{"formula": "Si monovacancy near the interface between Al2O3 and Si(001)", "case": "4.6 Å into the Si from interface 2, the lower (001) face of Si against Al2O3, at a site bonded to 4 Si", "xc": "TASK", "remark": "one site in one model; a nearby site is lower; a lower state of another sort isn't counted; not converged with the cell's size; the same calculation in HSE06 missed its lab check", "effective correlation energy U (charge -1) [eV]": -0.35}